Simulation summary

| Formula | Case | Theory | Remark | ¹⁷O quadrupole coupling constant (C_Q) [MHz] | η (EFG) |
|---|---|---|---|---|---|
| glassy InGaZnO4 | O atom (bonded to 2 In, 1 Ga and 1 Zn; 2.62 Å from the defect) at interstitial H (charge -1; as a hydroxyl; nearest metals Zn at 2.4 Å, Ga at 2.4 Å, Zn at 2.5 Å, In at 2.7 Å and In at 2.8 Å) | DFT-r2SCAN | such values missed their lab check; a learned potential made the glass; metals trap two of the electrons, and in HSE06 such forms are almost never as stable as charge +1 | 2.72 | 0.69 |